At the GGA-PBE level, cubic VMn (Pm-3m, no. 221) shows a density of states within about 0.2 eV of the Fermi energy of 0.340 states/eV per atom and a Fermi velocity averaged over the Fermi surface of 5.282 10⁵ m/s. According to LDA, the monoclinic CoNiSi4(001) surface (C2/m, no. 12) (19.3 Å thick layer) has a density of states within about 0.2 eV of the Fermi energy of 0.291 states/eV per atom. At the GGA-PBE level, the hexagonal YAuGe(11-20) surface (P6_3mc, no. 186) (8.9 Å thick layer) (remark: doubtful) shows a density of states within about 0.2 eV of the Fermi energy of 0.281 states/eV per atom. According to RPBE, the (111) surface of Co (Fm-3m) (15.9 Å film) (remark: doubtful) has a density of states within about 0.2 eV of the Fermi energy of 2.417 states/eV per atom.